{"formula": "Mg1 O6 Ti2 Zn1", "sg": "R3", "xc": "PET-OMat-S (machine-learned potential)", "enthalpy of mixing ΔH_mix from the R-3 end members ZnTiO3 and MgTiO3 [meV/atom]": -2.580}